First-principles data

B4 zinc oxide, lithium-magnesium pair (Li_Zn–Mg_Zn), charge 0, spin 1/2, about Cs symmetry, nucleus: Li with 3 O at 1.88 to 1.89 Å, part of the defect, 2.5 Å from the atom with the most spin | HSE | smallest-magnitude principal value of the ⁷Li hyperfine tensor -0.57 MHz | A(⁷Li) principal value (middle in magnitude) -5.97 MHz | largest-magnitude principal component of the ⁷Li HFC tensor -6.01 MHz
α-gallium nitride, manganese-lithium pair (Mn_Ga–Li_i), charge 0, spin 5/2, about Cs symmetry, nucleus: Li with 3 N at 1.94 to 1.99 Å, 1 Mn at 2.31 Å and 5 Ga at 2.33 to 2.45 Å, part of the defect, 2.31 Å from the atom with the most spin | HSE | smallest-magnitude principal value of the ⁷Li hyperfine tensor 0.03 MHz | A(⁷Li) principal value (middle in magnitude) 0.14 MHz | largest-magnitude principal component of the ⁷Li HFC tensor 7.23 MHz